With DFT (r2SCAN), we obtain for NiSi (Pnma) (MnP-type structure, axes b < a < c, in uniaxial strain normal to (001), lateral lattice held) a d(Ni–Ni) (most elongated Ni–Ni bond, tensile strain ε = 0%) of 2.686 Å, a d(Ni–Ni) (most elongated Ni–Ni bond, tensile strain ε = 1.2%) of 2.719 Å, a d(Ni–Ni) (most elongated Ni–Ni bond, tensile strain ε = 3%) of 2.765 Å, a d(Ni–Ni) (most elongated Ni–Ni bond, tensile strain ε = 6%) of 2.852 Å and a d(Ni–Ni) (most elongated Ni–Ni bond, tensile strain ε = 9%) of 2.958 Å. Calculations on nickel monoaluminide (NiAl) (Pm-3m) (under a constant hydrostatic tension of 2 GPa, in tension along [100], other stresses relaxed, stress and strain counted from the hydrostatic state) with DFT (r2SCAN) yield a d(Ni–Ni) (most elongated Ni–Ni bond, tensile strain ε = 0%) of 2.871 Å, a d(Ni–Ni) (most elongated Ni–Ni bond, tensile strain ε = 1%) of 2.900 Å, a d(Ni–Ni) (most elongated Ni–Ni bond, tensile strain ε = 2.5%) of 2.943 Å, a d(Ni–Ni) (most elongated Ni–Ni bond, tensile strain ε = 5%) of 3.015 Å, a d(Ni–Ni) (most elongated Ni–Ni bond, tensile strain ε = 7.5%) of 3.087 Å and a d(Ni–Ni) (most elongated Ni–Ni bond, tensile strain ε = 10%) of 3.158 Å. With DFT-PBEsol, we obtain for nickel (Ni) (Fm-3m) (in shear on (001) along [110], other stresses relaxed) a d(Ni–Ni) (most elongated Ni–Ni bond, shear strain γ = 0%) of 2.450 Å, a d(Ni–Ni) (most elongated Ni–Ni bond, shear strain γ = 1.4%) of 2.463 Å, a d(Ni–Ni) (most elongated Ni–Ni bond, shear strain γ = 3.5%) of 2.484 Å, a d(Ni–Ni) (most elongated Ni–Ni bond, shear strain γ = 7%) of 2.522 Å, a d(Ni–Ni) (most elongated Ni–Ni bond, shear strain γ = 10.5%) of 2.565 Å and a d(Ni–Ni) (most elongated Ni–Ni bond, shear strain γ = 14%) of 2.610 Å.